Simulation summary

With r²SCAN, we obtain for tetragonal GaAg₃Sr [#107] a resistivity times mean free path, ρλ (along c) of 25.99 10⁻¹⁶ Ω m².